{"compound": "amorphous In-Ga-Zn-O (In:Ga:Zn = 3:1:2)", "system": "O atom (bonded to 3 In and 1 Ga; 3.30 Å from the defect) at an O vacancy holding one H (charge +1; as H on metal; the missing O was bonded to 1 In, 1 Ga and 2 Zn; nearest metals Zn at 2.0 Å, Zn at 2.0 Å, In at 2.5 Å, Ga at 2.9 Å and Ga at 3.2 Å)", "method": "DFT (r2SCAN)", "remark": "not checked against measurements; a learned potential made the glass; without the cell's charged background, about 0.2 eV higher per unit of positive charge; with the core hole its sign may differ", "O 1s binding energy shift in the initial-state approximation, relative to the O mean in the pristine film [eV]": 0.27, "O 1s binding energy shift in the initial-state approximation, relative to the same atom without the defect [eV]": -0.05}
{"compound": "clean α-Al2O3(0001) slab", "system": "surface O atom (bonded to 3 Al, and to Mg of the adsorbate; 0.1 Å below the adsorbate-free surface's top heavy atom; one of 3 alike) beside intact adsorbed MgCp2, θ = 0.73 nm⁻²", "method": "HSE06 ΔSCF on r2SCAN+rVV10 geometries", "remark": "its lab check passed, but had no case like this; partly dissociated, with a bond stretched by over 18%", "EB(O 1s) (adsorbate-free surface E_vac = 0, calibrated to one experimental line) [eV]": 535.48, "O 1s CLS relative to the substrate component [eV]": 0.25}
{"compound": "C_i (intralayer) in free-standing monolayer 1T-SnS2", "method": "rev-vdW-DF2", "remark": "depends on the cell's size; the same atoms are lower as another defect; not checked against measurements", "formation energy when neutral (from graphite) [eV]": 3.00}
{"compound": "gaseous TiEtCl", "system": "name: chloro(ethyl)titanium", "method": "ωB97M-V without VV10//ωB97X-D3(BJ)", "remark": "not checked against measurements", "electronic contribution to the mean static polarizability [Å^3]": 12.5}
{"compound": "amorphous In-Ga-Zn-O (In:Ga:Zn = 2:2:1)", "system": "O atom (bonded to 1 In, 2 Ga and 1 Zn; 3.13 Å from the defect) at interstitial H (charge -1; as H on metal; nearest metals In at 1.9 Å, In at 2.0 Å, Zn at 2.5 Å, Ga at 2.7 Å and Zn at 3.1 Å)", "method": "DFT (r2SCAN)", "remark": "such values missed their lab check; a learned potential made the glass; usually not the lowest form at this charge; includes a lasting rearrangement of the glass", "nuclear quadrupole coupling constant C_Q of ¹⁷O [MHz]": -2.40, "EFG tensor asymmetry": 0.38}
{"compound": "pristine CoSi2(111) terminated by a complete Si–Co–Si triple layer", "system": "C atom (bonded to 3 H and Al; one of 2 alike) of intact adsorbed AlMe2Cl, θ = 0.91 nm⁻²", "method": "r2SCAN+rVV10", "remark": "at best metastable, as a reacted form is lower", "shortest C–H bond length [Å]": 1.09, "largest bonded C–H distance [Å]": 1.10, "bond distance R(C–Al) [Å]": 1.98, "height along the surface normal, measured from the adsorbate-free slab's topmost heavy atom [Å]": 3.0}
{"compound": "Ru", "space_group": "P63/mmc", "system": "Cr on Ru's site at the coherent twin boundary on (10-11)", "method": "DFT (r2SCAN)", "Q_Bader of Cr on the tighter site of the fault plane [e]": 0.83, "first-neighbour distance of Cr at the tighter site in the fault plane [Å]": 2.471, "Bader charge on Cr in the bulk-like region far from the fault [e]": 0.86, "nearest-neighbor distance of Cr far from the fault [Å]": 2.632, "V_rel (far from the fault) [Å^3]": -0.9}
{"compound": "additional O atom in a-Mo2C", "system": "averaged over supercells, no ZPE correction", "method": "RPBE on rescaled r2SCAN geometries", "remark": "not checked against measurements; a learned potential made the glass", "dissolution energy per atom from gaseous triplet O2 at the most stable site [eV]": -1.93}
{"compound": "unsupported 4-cation-layer ZrO2 (100) slab cleaved from the antipolar Pbca phase", "system": "bare slab, Miller indices for a 10.1 × 5.3 × 5.1 Å cell", "method": "one-shot HSE06 on r2SCAN+rVV10 orbitals and geometries", "remark": "this method missed its lab check; the k-mesh can miss a band edge", "ionisation potential from the bulk valence band maximum averaged over the two faces [eV]": 8.50}
{"compound": "S substituting for Si at the coincidence interface of Pnma NiSi(010) with Ta-terminated WC-type TaN(0001)", "system": "solute at the most compressed of the Si sites, 1.42 nm² of interface per solute, matching 5:19 surface unit cells, rotated 7.4°, TaN at 3.5% and -3% strain", "method": "DFT (r2SCAN)", "remark": "not checked against measurements; an idealized interface, with no sites tried inside the TaN", "segregation energy from substitutional solution in the NiSi bulk (negative when the solute is bound) [eV]": -0.15}
{"compound": "isolated Li atom on suspended pristine bilayer SiO2 (hexagonal)", "method": "r2SCAN+rVV10", "remark": "this method missed its lab check", "adsorption energy at the most stable site, relative to the isolated atom (positive = bound) [eV]": 0.32, "penetration transition-state energy vs. free atom [eV]": 0.20, "formation energy at the most stable site, referenced to bulk Li [eV]": 1.30, "energy relative to bulk Li at the transition state for passing through [eV]": 1.82}
{"compound": "Si-terminated fluorite CoSi2(111) / B20 CoSi(001) junction", "system": "stacking from bottom to top, 5:3 coincidence cell, strain ≤ 2.5%, close-packed rows rotated by 7° from one crystal to the next", "method": "RPBE", "remark": "the same calculation in r2SCAN missed its lab check; an idealized interface", "work of adhesion between CoSi2 (bottom) and CoSi (top) [J m⁻²]": 2.09}
{"compound": "bcc-Mo(110)/H/bcc-Mo(110) with an interfacial H areal density of 12.5 nm⁻²", "system": "sequence from the lowest layer up, close-packed atomic rows parallel to each other", "method": "DFT (r2SCAN)", "remark": "this method missed its lab check; an idealized interface", "W_sep at the weakest cut [J m⁻²]": 4.20}
{"compound": "restructured pre-fluorinated m-HfO2(-111) carrying F, after O-to-F exchange of 3.1 O nm⁻² at 2 F per O removed", "system": "lateral cell area of 1.31 nm²", "method": "r2SCAN+rVV10", "remark": "a rebuilt layer, which a real surface needn't reach", "initial mean Bader charge of surface Hf later bonded to 1 added F [e]": 2.79, "mean atoms-in-molecules (AIM) Bader charge after the modification for surface Hf having 1 added F in its coordination shell [e]": 2.82, "mean back-bond length before the modification step for surface hafnium that takes up 1 added F (only bonds to fluorine and oxygen that remain intact) [Å]": 2.146, "average length of intact back bonds to F and O after modification, for surface Hf bonded to 1 added F [Å]": 2.141}
{"compound": "ReCoB", "space_group": "Pnma, orthorhombic", "system": "r2SCAN-relaxed structure, b < a < c", "method": "DFT (r2SCAN)", "specific Sharvin conductance, (001) plane [×10¹⁵ S/m²]": 0.497, "specific Sharvin conductance, (100) plane [×10¹⁵ S/m²]": 0.393, "specific Sharvin conductance, (010) plane [×10¹⁵ S/m²]": 0.755, "specific Sharvin conductance, (110) plane [×10¹⁵ S/m²]": 0.683, "specific Sharvin conductance, (101) plane [×10¹⁵ S/m²]": 0.442, "specific Sharvin conductance, (011) plane [×10¹⁵ S/m²]": 0.705}
{"compound": "chlorine-terminated Si(111) surface", "system": "reaction SiH4(g) + Cl* → H* + SiH3Cl(g) (exchange with a surface group; the two bonds swap partners) at a surface Si atom, 1.15 nm² slab cell", "method": "rev-vdW-DF2//r2SCAN+rVV10", "remark": "not checked against measurements", "adsorption energy prior to reaction, negative for binding [eV]": -0.14, "E(separated products) − E(separated reactants) [eV]": -0.02, "E(adsorbed products) − E(separated reactants), before desorption [eV]": -0.25, "ΔE_des of the gaseous product [eV]": 0.23}